| Crystal | Symmetry | Theory | Formation enthalpy [eV per atom] |
|---|---|---|---|
| CsZnMoF6 | Imma | r2SCAN+U | -2.84 |